According to r2SCAN+rVV10//rev-vdW-DF2, the reaction N2H4* → NH2NH* + H* on Mo(321) precovered with 7.2 Cl per nm² (1.11 nm² cell) (remark: the same calculation in rev-vdW-DF2 missed its lab check on clean surfaces' barriers; any barrier to entering the layer is left out) has an apparent activation energy relative to the gas-phase reactant of -1.31 eV. According to r2SCAN+rVV10//rev-vdW-DF2, the reaction (CH3)2NNH2* → CH3N(CH2)NH2* + H* on Ru(0001) precovered with 1.3 dmbd per nm² (1.59 nm² cell, dmbd: 2,3-dimethylbutadiene) (remark: the same calculation in rev-vdW-DF2 missed its lab check on clean surfaces' barriers; any barrier to entering the layer is left out) has an apparent activation energy relative to the gas-phase reactant of -1.05 eV.